First-principles data

With ωB97M-V/SMD//B3LYP-D4 with no outer waters, we obtain for [Co(HO2)3(H2O)3]− in water (octahedral, quartet, ligand bound by 3 O, protonated at O ×3; ligand, in any protonation state: peroxide) a net atomic charge of cobalt from intrinsic atomic orbitals of 1.35 e, a ⟨q_IAO(HO2)⟩ per ligand of -0.80 e, a mean q_IAO per H₂O ligand of 0.02 e, a most positive H atomic charge (IAO) of 0.420 e and a Co spin population of 2.73.